DFT results

a-InGaZnO4 cooled at a rate of 270 × 10¹² K/s, Zn atom (bonded to 4 O; 3.72 Å from the defect) at an O vacancy holding one H (charge -1; as H on metal; the missing O was bonded to 2 In and 1 Ga; nearest metals Zn at 1.7 Å, In at 2.0 Å, In at 2.5 Å, Zn at 3.0 Å and Ga at 3.5 Å) / LAK on r2SCAN geometries (remark: such values missed their lab check; a learned potential made the glass; it may ionize in a larger cell; metals trap two of the electrons, and in HSE06 such forms are almost never as stable as charge +1) / ⁶⁷Zn quadrupole coupling constant (C_Q): -19.7 MHz